Computed values

[rev-vdW-DF2//r²SCAN+rVV10] α-cristobalite SiO₂(101) with 4.9 single Si-OH groups per nm², reaction O-H* + SiMe3(NEt2) → O-SiMe2(NEt2)* + CH4 (first ligand exchange), cell cross-section 1.63 nm² parallel to the surface (remark: not checked against measurements): precursor-state adsorption energy before reaction (negative = bound) = -0.88 eV, energy change on going from the separated reactants to the separated products = -1.70 eV, E_rxn at the most stable site found (separated products vs. separated reactants) = -1.96 eV, reaction energy from separated reactants to adsorbed products, before desorption = -1.89 eV, product desorption energy = 0.18 eV